{"formula": "MgAl₂O₄ spinel", "case": "Al-site Sn", "xc": "HSE06", "closest tin–oxygen distance, charge state +1 [Å]": 2.03, "off-centre displacement of the Sn atom at charge +1 [Å]": 0.00, "closest tin–oxygen distance, charge state -1 [Å]": 2.21, "off-centre displacement of the Sn atom at charge -1 [Å]": 0.26, "closest tin–oxygen distance, charge state -3 [Å]": 2.32, "off-centre displacement of the Sn atom at charge -3 [Å]": 0.03}